Na2UF6 (space group Immm) | r2SCAN+U | phonon contribution to the Helmholtz free energy (T = 50 K) 42 meV per atom | phonon contribution to the Helmholtz free energy (T = 100 K) 40 meV per atom | phonon contribution to the Helmholtz free energy (T = 200 K) 25 meV per atom | phonon contribution to the Helmholtz free energy (T = 298 K) 1 meV per atom | phonon contribution to the Helmholtz free energy (T = 600 K) -114 meV per atom | phonon contribution to the Helmholtz free energy (T = 1000 K) -324 meV per atom
Ba1 O8 Si2 U1 (space group Cmcm), electrons as charge carriers | r2SCAN with spin–orbit coupling (remark: The electrons are so heavy that they may hop rather than move in bands, which the calculation assumes) | 600 K Seebeck coefficient when doped to 1e+18 carriers per cubic centimeter -832 uV/K | 600 K Seebeck coefficient when doped to 1e+19 carriers per cubic centimeter -634 uV/K | 600 K Seebeck coefficient when doped to 1e+20 carriers per cubic centimeter -436 uV/K | 600 K Seebeck coefficient when doped to 1e+21 carriers per cubic centimeter -236 uV/K
cubic perovskite CsCaBr3 (space group Pm-3m) | r2SCAN+rVV10 (remark: has imaginary modes) | maximum imaginary frequency in the phonon spectrum (given as negative) -21 cm^-1 | phonon cut-off frequency ν_max 258 cm^-1 | highest longitudinal-optic mode frequency at the Brillouin zone centre 258 cm^-1
B5 Ba1 K1 O9 (space group P21/c), evaluated at temperature T = 300 K | r2SCAN | frequency ω at which the normalized cumulative κL of 100 nm grains reaches 50% 62 cm^-1 | frequency ω at which the normalized cumulative κL of 100 nm grains reaches 90% 581 cm^-1
Al2 In1 N3 (space group Cmc21), electrons as charge carriers | r2SCAN with spin–orbit coupling | 900 K Seebeck coefficient when doped to 1e+18 carriers per cubic centimeter -474 uV/K | 900 K Seebeck coefficient when doped to 1e+19 carriers per cubic centimeter -280 uV/K | 900 K Seebeck coefficient when doped to 1e+20 carriers per cubic centimeter -114 uV/K
orthorhombic HoCrO3 | r2SCAN+U | shortest Cr–O distance 1.98 Å | shortest Ho–O distance 2.21 Å
Pd4 S1 (space group P-421c) | r2SCAN | mean linear CTE at room temperature 15.7 10⁻⁶/K | fully quasi-harmonic thermal expansion coefficient at room temperature 18.0 10⁻⁶/K | electronic component αe of the coefficient of thermal expansion 0.1 10⁻⁶/K | mode-averaged Grüneisen parameter ⟨γ⟩ at room temperature 2.67 | thermal pressure coefficient γV at room temperature 7.1 MPa/K | zero-point volume expansion 0.48 % of volume
β-PbF2, electrons as charge carriers | r2SCAN with spin–orbit coupling | 300 K Seebeck coefficient when doped to 1e+18 carriers per cubic centimeter -605 uV/K | 300 K Seebeck coefficient when doped to 1e+19 carriers per cubic centimeter -407 uV/K | 300 K Seebeck coefficient when doped to 1e+20 carriers per cubic centimeter -214 uV/K | 300 K Seebeck coefficient when doped to 1e+21 carriers per cubic centimeter -65 uV/K
RbIO4 (space group I41/a) | r2SCAN | specific isochoric heat capacity cv at T = 298 K 0.428 kJ/(kg K)
Ca1 O5 Sn1 V1 (space group C2/c) | r2SCAN+U and HSE06 | position of the strongest infrared absorption band 706 cm^-1 | highest infrared intensity among the vibrational modes 1294 km/mol | sum of infrared (IR) band intensities 7250 km/mol | wavenumber of the highest-lying longitudinal polar phonon 854 cm^-1
O8 Rb2 Se2 Sr1 (space group R-3m), electrons as charge carriers | r2SCAN with spin–orbit coupling | maximum power factor divided by relaxation time at room temperature 3.0 ×10¹⁰ W/(m K² s) | maximum power factor divided by relaxation time at 600 K 8.1 ×10¹⁰ W/(m K² s) | maximum power factor divided by relaxation time at 900 K 14 ×10¹⁰ W/(m K² s)
tetragonal Rb2TeBr6, hole transport | HSE06 with spin–orbit coupling | 300 K Seebeck coefficient when doped to 1e+18 carriers per cubic centimeter 679 uV/K | 300 K Seebeck coefficient when doped to 1e+19 carriers per cubic centimeter 481 uV/K | 300 K Seebeck coefficient when doped to 1e+20 carriers per cubic centimeter 283 uV/K | 300 K Seebeck coefficient when doped to 1e+21 carriers per cubic centimeter 92 uV/K
Ba2ZnN2 (space group I4/mmm), holes | HSE06 with spin–orbit coupling | maximum power factor divided by relaxation time at room temperature 22 ×10¹⁰ W/(m K² s) | maximum power factor divided by relaxation time at 600 K 64 ×10¹⁰ W/(m K² s) | maximum power factor divided by relaxation time at 900 K 98 ×10¹⁰ W/(m K² s)
La2 O5 Se2 Zr2 (space group I4/mmm), hole transport | r2SCAN with spin–orbit coupling | 300 K Seebeck coefficient when doped to 1e+18 carriers per cubic centimeter 471 uV/K | 300 K Seebeck coefficient when doped to 1e+19 carriers per cubic centimeter 273 uV/K | 300 K Seebeck coefficient when doped to 1e+20 carriers per cubic centimeter 87 uV/K | 300 K Seebeck coefficient when doped to 1e+21 carriers per cubic centimeter 34 uV/K
Ag1 Cu1 Ga2 Se4 (space group I-4) | HSE06 with spin–orbit coupling | thermopower of the undoped material at 900 K assuming DOS-proportional scattering -709 uV/K
La3 Mo1 O7 (space group P212121) | r2SCAN+U | magnetic moment 0.00 μ_B/atom